{"compound": "VCr₃Te₆", "space_group": "R3̄", "method": "PET-OMat-S (machine-learned potential)", "Voigt–Reuss–Hill shear modulus [GPa]": 32.23, "Hill Young's modulus E_H [GPa]": 78.09, "C11 [GPa]": 85.85, "C12 [GPa]": 25.44, "C13 [GPa]": 27.85, "C33 [GPa]": 72.50}
{"compound": "Ca₃MnO₄", "space_group": "C2/m", "system": "Sc substituting for Ca (site 1 of 2), biaxially strained by +0.5% in the (010) plane ({110} in cubic notation), 16.7% replaced by scandium", "method": "GGA-PBE", "cell spin magnetic moment [Bohr magnetons]": 9, "maximum local spin moment [Bohr magnetons]": 4.246}
{"compound": "Li2TaNbO6", "space_group": "R-3", "system": "(11-20) surface, 7.7 Å film", "method": "HSE06@PBE", "calculated minimum direct band gap [eV]": 4.716}
{"compound": "CrB-type BaPb", "method": "GGA-PBEsol", "atomic volume [Å3/atom]": 40}